Calculated properties

Formula, Space group, Case, Functional, Result
orthorhombic SnGe2N4, Imma, biaxially strained by +2% in the (001) plane, GGA-PBEsol, first-shell N bond distance (max.) 2.153 Å; strain perpendicular to the (001) plane -1.662 %
monoclinic Sn2Ge3SiN8, Cm, uniaxial [001] strain of +1.2%, GGA-PBEsol, first-shell N bond distance (max.) 2.145 Å; mean transverse normal strain -0.267 %
monoclinic GeSi2N4, Pm, uniaxial [100] strain of +1.5%, GGA-PBE, first-shell N bond distance (max.) 1.866 Å; mean transverse normal strain -0.404 %
monoclinic GeSi5N8, Pm, biaxially strained by +1.5% in the (001) plane, GGA-PBEsol, first-shell N bond distance (max.) 1.844 Å; strain perpendicular to the (001) plane -1.126 %
orthorhombic Ti3MoCN, Imm2, uniaxial [010] strain of -1.5%, r²SCAN, first-shell N bond distance (max.) 2.098 Å; mean transverse normal strain 0.321 %
Sn3GeSi2N8, Pm, -1.5% biaxial strain in the (010) plane, GGA-PBEsol, first-shell N bond distance (max.) 2.027 Å; strain perpendicular to the (010) plane 0.672 %
monoclinic Ta5WN3, Cm, biaxially strained by -1% in the (100) plane, r²SCAN, first-shell N bond distance (max.) 2.174 Å; strain perpendicular to the (100) plane 0.852 %
monoclinic Sc2InAlN4, Cm, pressurized to 5 GPa, GGA-PBE, first-shell N bond distance (max.) 2.341 Å; relative change in volume ΔV/V_0 -2.431 %